First-principles data

crystal; space group; system; theory; remark; result; experimental value
TaRuSb; F-43m; -; DFT (r2SCAN); -; "lowest optical phonon frequency at Γ (imaginary shown as negative) 161.7 cm-1; direction-averaged lattice contribution to the thermal conductivity at room temperature 22.88 W/(m·K); orientation-averaged phonon thermal conductivity at room temperature for isotopically pure material 23.25 W/(m·K)"; -
TiRhPt; P63/mmc; -; DFT (PBEsol); -; "lowest optical phonon frequency at Γ (imaginary shown as negative) 84.00 cm-1; phonon resistivity ρph perpendicular to c at room temperature 57.79 uOhm cm; phonon-limited resistivity along the c axis at room temperature 28.52 uOhm cm; electron-phonon coupling constant λ 0.458; electronic mean free path at room temperature 3.875 nm"; -
FeNi2Te4; #12; +1% (001) biaxial strain; CHGNet 0.3.0 (machine-learned potential); -; lowest optical phonon frequency at Γ (imaginary shown as negative) 40.43 cm-1; -
NbNi2; #63; +0.8% (001) biaxial strain; DFT (r2SCAN); -; lowest optical phonon frequency at Γ (imaginary shown as negative) 76.46 cm-1; -
SrLi2O2; #141; -; BEEF-vdW; -; lowest optical phonon frequency at Γ (imaginary shown as negative) -45.01 cm-1; -
YNi3Zn2; P6/mmm; -; DFT (PBEsol); -; lowest optical phonon frequency at Γ (imaginary shown as negative) -36.56 cm-1; -
Co2NiIn2; #160; -; DFT (r2SCAN); -; lowest optical phonon frequency at Γ (imaginary shown as negative) 105.5 cm-1; -
L12 NbRu3; -; -2.4% (111) biaxial strain; hybrid DFT (HSE06); -; lowest optical phonon frequency at Γ (imaginary shown as negative) 138.2 cm-1; -
RhCuAl6; #225; -; PET-OMAD-S (machine-learned potential); -; lowest optical phonon frequency at Γ (imaginary shown as negative) 93.39 cm-1; -
Fe3GaAl2; #123; -; PET-OMat-S (machine-learned potential); -; lowest optical phonon frequency at Γ (imaginary shown as negative) 145.3 cm-1; -
h-boron nitride; #194; -; rVV10; -; "lowest optical phonon frequency at Γ (imaginary shown as negative) 46.86 cm-1; direction-averaged lattice contribution to the thermal conductivity at room temperature 220.2 W/(m·K); κL perpendicular to c at room temperature 327.3 W/(m·K); κL along the c axis at room temperature 6.067 W/(m·K); orientation-averaged phonon thermal conductivity at room temperature for isotopically pure material 269.1 W/(m·K)"; thermal conductivity = 20 W/(m K) (α (hexagonal), ceramic), thermal conductivity = 602 W/(m K) (h-BN, in the basal plane, 298 K, trilayer, uncertainty 247), thermal conductivity = 3 W/(m K) (hexagonal, along c, approximate value)
H4SnNCl3; R3; -; MACE-MPA-0+D3(BJ) (machine-learned potential); -; lowest optical phonon frequency at Γ (imaginary shown as negative) 52.39 cm-1; -
Ba4FeCuO6; #12; -; DFT (PBEsol); -; lowest optical phonon frequency at Γ (imaginary shown as negative) 68.67 cm-1; -
GeS2; Pna21; -; DFT (PBEsol); -; "lowest optical phonon frequency at Γ (imaginary shown as negative) 62.04 cm-1; direction-averaged lattice contribution to the thermal conductivity at room temperature 1.959 W/(m·K); orientation-averaged phonon thermal conductivity at room temperature for isotopically pure material 1.978 W/(m·K)"; -
Fe3CoMn2; P4/mmm; at 5 GPa; DFT (r2SCAN); doubtful; lowest optical phonon frequency at Γ (imaginary shown as negative) 98.53 cm-1; -
MoNiAl2; #225; ε_biax = +3% in the (001) plane, all other strains zero; hybrid DFT (HSE06); -; lowest optical phonon frequency at Γ (imaginary shown as negative) 164.4 cm-1; -
InAl4P5; Imm2; -; DFT (r2SCAN); -; "lowest optical phonon frequency at Γ (imaginary shown as negative) 77.66 cm-1; average high-frequency dielectric constant 7.726; static refractive index n(0) averaged over directions 2.780"; -
L12 VCo3; -; -; HSEsol; -; lowest optical phonon frequency at Γ (imaginary shown as negative) 217.2 cm-1; -
TiMoPtAl; #47; -; EAM (force field); doubtful: it relaxed to a cell whose proportions differ from the given one's by over 8%; lowest optical phonon frequency at Γ (imaginary shown as negative) 73.24 cm-1; -
VMnCd; #107; -; DFT (r2SCAN); -; lowest optical phonon frequency at Γ (imaginary shown as negative) 131.0 cm-1; -
nickel germanate; #227; -; DFT (PBEsol); -; lowest optical phonon frequency at Γ (imaginary shown as negative) 162.6 cm-1; -
SrNiF6; #166; at p = 8 GPa; hybrid DFT (HSE06); -; lowest optical phonon frequency at Γ (imaginary shown as negative) -74.36 cm-1; -
ordered Sc0.625Ga0.375N; #71; -; DFT (PBEsol); -; lowest optical phonon frequency at Γ (imaginary shown as negative) 70.46 cm-1; -
TaNb2AsBi2; #44; -; PET-OMAD-S (machine-learned potential); -; lowest optical phonon frequency at Γ (imaginary shown as negative) 29.58 cm-1; -
KSbTe2; #15; -; DFT (PBEsol); -; lowest optical phonon frequency at Γ (imaginary shown as negative) 27.32 cm-1; -
La2Pd3Ge; R-3m; -; DFT (PBEsol); -; lowest optical phonon frequency at Γ (imaginary shown as negative) 84.34 cm-1; -
Rh2CuPb; #225; -; hybrid DFT (HSE06); -; lowest optical phonon frequency at Γ (imaginary shown as negative) 160.4 cm-1; -
delta′-dititanium nitride; -; -; DFT (PBEsol); -; lowest optical phonon frequency at Γ (imaginary shown as negative) 220.9 cm-1; -
SiBr2Cl; C2/m; at 2 GPa; MACE-MPA-0+D3(BJ) (machine-learned potential); -; lowest optical phonon frequency at Γ (imaginary shown as negative) 28.44 cm-1; -
SrAgSi3; #107; -1.2% (110) biaxial strain; DFT (r2SCAN); -; lowest optical phonon frequency at Γ (imaginary shown as negative) 96.42 cm-1; -
Cu2CdSiSeTe3; #8; uniaxially strained by -3% along [100]; hybrid DFT (HSE06); -; lowest optical phonon frequency at Γ (imaginary shown as negative) 45.16 cm-1; -
Ir2CuZn; #99; +1.5% strain along [100], no Poisson relaxation; DFT (PBEsol); -; lowest optical phonon frequency at Γ (imaginary shown as negative) 108.1 cm-1; -